monoclinic Sn4Se3STe4 in Cm was studied in HSE06 hybrid DFT, where its calculated band gap E_g equals 0.00 eV.

Measurements on BaTiO3 (perovskite) find a band gap of 3.2 eV (approximate, undoped). The (0 0 1) surface plane of monoclinic BaTiO3 in P2_1/m (slab thickness = 6.3 Å) was studied in r2SCAN meta-GGA, where its calculated band gap E_g equals 4.26 eV.